Computed values

ZrO2 in Pca21, interstitial Pd by DD-RSH-CAM (remark: a lower state may be missing; this method missed its lab check on levels) → zero phonon line (electron capture at charge +2) 3.40 eV, relaxation energy (electron capture at charge +2) 1.42 eV, mean phonon energy (electron capture at charge +2) 76 meV, lower bound on the Huang Rhys factor (electron capture at charge +2) 18.6, classical barrier to nonradiative capture (electron capture at charge +2) 0.69 eV, emission peak if radiative (electron capture at charge +2) 1.98 eV